{"formula": "MgRuCoSi", "sg": "F-43m", "xc": "SevenNet-0 (machine-learned potential)", "lowest zone-center optical phonon frequency (negative if imaginary) [cm^-1]": 119.6}
{"formula": "tetragonal K2CaMgAs2", "sg": "P-4m2", "xc": "BLYP", "lowest zone-center optical phonon frequency (negative if imaginary) [cm^-1]": 63.99}